Simulation summary

According to HISS, a (100) thin film of NbMo₂Al₈ (approximately 14 Å thick, indexed in the ordered unit cell, with Ti on the outermost Al sites) has a density of states within about 0.2 eV of the Fermi level of 0.211 states/eV per atom.